Formula & System & Theory & Remark & Result \\
\hline
free-standing ($\bar{1}$11) slab of monoclinic (P21/c) ZrO$_2$ with 6 cation layers & H$_2$O-covered faces (2 per face), doped with 2 Gd on Zr sites and 1 O vacancy per 44 Å² cell, dopants one cation layer below the surface & r2SCAN+rVV10 & not checked against measurements; sensitive to the arrangement of H & Δ(E$_{vac}$,near − E$_{vac}$,far) on doping (faces near to and far from the dopants) -0.39 eV \\
substrate-free ZrO$_2$ film with a thickness of 6 cation layers, cut parallel to the (001) plane of the polar Pca21 crystal & polar axis along c, 1×2 supercell (53 Å²) with 2 OH⁻ adsorbed on the positive surface and 2 H⁺ on the negative surface, 2 Lu substituting for Zr and 1 oxygen vacancy, dopants in the outermost cation layer of the negative polar surface & PBEsol on r2SCAN+rVV10 geometries & not checked against measurements; sensitive to the arrangement of H & vacuum-level offset of the doped film minus that of the undoped film (positively polarized surface relative to negatively polarized surface) -0.76 eV \\
a free-standing (101) film of 6 cation layers cut from tetragonal (P42/nmc) HfO2 & indexed on a 3.6 × 3.6 × 5.2 Å cell, with 2 H2O taken up on each face, doped with 1 Si for Hf per 45 Å² cell, dopants in the middle layers & r2SCAN+rVV10 & not checked against measurements; sensitive to the arrangement of H; its sign can depend on which middle layer the dopants took & vacuum-level offset relative to its undoped value (high-E$_{vac}$ face minus low-E$_{vac}$ face, labelled prior to doping) -0.16 eV \\
free-standing (001) slab of monoclinic (P21/c) Hf$_{0.5}$Zr$_{0.5}$O$_2$ with 6 cation layers & Hf–Zr plane-alternated film, 2×1 periodicity, bare, 2 Y_Hf and 1 V_O per cell of area 53 Å², dopants in the middle layers & r2SCAN on r2SCAN+rVV10 geometries & not checked against measurements; its sign can depend on which middle layer the dopants took & vacuum-level offset relative to its undoped value (high-E$_{vac}$ face minus low-E$_{vac}$ face, labelled prior to doping) 0.14 eV \\
substrate-free Hf$_{0.5}$Zr$_{0.5}$O$_2$ film with a thickness of 6 cation layers, cut parallel to the (111) plane of the polar Pca21 crystal & polar axis c, Hf and Zr in alternate planes, with 1 × (OH⁻ added on the positive face and H⁺ added on the negative face), doped with 1 La for Hf and 1 interstitial H per 45 Å² cell, dopants in the outermost cation layer at the polarization's positive face & LDA on r2SCAN+rVV10 geometries & not checked against measurements; sensitive to the arrangement of H & vacuum-level offset of the doped film minus that of the undoped film (positively polarized surface relative to negatively polarized surface) -0.72 eV \\
a free-standing (0001) film of 7 cation layers cut from wurtzite (P63mc) ZnO & 2×2 cell, with 2 × (OH⁻ added on the positive face and H⁺ added on the negative face), doped with 1 In for Zn and 1 N for O per 36 Å² cell, dopants in the middle layers & LDA on r2SCAN+rVV10 geometries & not checked against measurements; sensitive to the arrangement of H; its sign can depend on which middle layer the dopants took & vacuum-level offset of the doped film minus that of the undoped film (positively polarized surface relative to negatively polarized surface) -0.36 eV \\
a free-standing (101) film of 6 cation layers cut from tetragonal (P42/nmc) HfO2 & indexed on a 3.6 × 3.6 × 5.2 Å cell, with 2 H2O taken up on each face, doped with 2 La for Hf and 1 O vacancy per 45 Å² cell, dopants in the second cation layer at the face with the lower vacuum level before doping & PBEsol on r2SCAN+rVV10 geometries & not checked against measurements; sensitive to the arrangement of H & vacuum-level offset relative to its undoped value (high-E$_{vac}$ face minus low-E$_{vac}$ face, labelled prior to doping) 0.19 eV \\
substrate-free ZrO$_2$ film with a thickness of 6 cation layers, cut parallel to the (111) plane of the polar Pca21 crystal & c-axis polarization, 1×2 cell (92 Å²) containing 1 O vacancy and 2 Al in place of Zr, the dopants in the outermost cation plane on the P+ side, with 2 OH⁻ adsorbed on P+ and 2 H⁺ on P− & r2SCAN on r2SCAN+rVV10 geometries & not checked against measurements; includes a lasting rearrangement of the host; sensitive to the arrangement of H & vacuum-level offset of the doped film minus that of the undoped film (positively polarized surface relative to negatively polarized surface) 0.07 eV \\
substrate-free ZrO$_2$ film with a thickness of 6 cation layers, cut parallel to the (001) plane of the polar Pca21 crystal & polarization along the c axis, 1×2 cell, 2 added OH⁻ ions on the positive face and 2 added H⁺ ions on the negative face, 1 Ta_Zr with 1 N_O in the 53 Å² cell, dopants in the outer cation layer of the positive polar surface & PBEsol on r2SCAN+rVV10 geometries & not checked against measurements; includes a lasting rearrangement of the host; sensitive to the arrangement of H & vacuum-level offset of the doped film minus that of the undoped film (positively polarized surface relative to negatively polarized surface) -0.13 eV \\
substrate-free ZrO$_2$ film with a thickness of 6 cation layers, cut parallel to the (001) plane of the polar Pca21 crystal & polar axis along c, 1×2 supercell (53 Å²) with 2 OH⁻ adsorbed on the positive surface and 2 H⁺ on the negative surface, 2 Dy substituting for Zr and 1 oxygen vacancy, dopants in the outermost cation layer of the negative polar surface & r2SCAN+rVV10 & not checked against measurements; sensitive to the arrangement of H & vacuum-level offset of the doped film minus that of the undoped film (positively polarized surface relative to negatively polarized surface) -0.18 eV \\
T-phase (P42/nmc) Hf$_{0.5}$Zr$_{0.5}$O$_2$ (101) film with 6 layers of metal ions and vacuum on both sides & indexed on a 3.6 × 3.6 × 5.2 Å cell, Hf and Zr in alternate planes, 1×2 cell, bare, doped with 1 Si for Hf per 90 Å² cell, dopants in the middle layers & r2SCAN+rVV10 & not checked against measurements; its sign can depend on which middle layer the dopants took & vacuum-level offset relative to its undoped value (high-E$_{vac}$ face minus low-E$_{vac}$ face, labelled prior to doping) -0.03 eV \\
substrate-free ZrO$_2$ film with a thickness of 6 cation layers, cut parallel to the (001) plane of the polar Pca21 crystal & [001] polar axis, 1×2 in-plane cell, 2 × (OH⁻ added to the positive side, H⁺ to the negative side), 1 × Zr→Ba substitution and 1 × O vacancy in each 53 Å² cell, dopants at mid-thickness & LDA on r2SCAN+rVV10 geometries & not checked against measurements; sensitive to the arrangement of H; its sign can depend on which middle layer the dopants took & vacuum-level offset of the doped film minus that of the undoped film (positively polarized surface relative to negatively polarized surface) -0.27 eV \\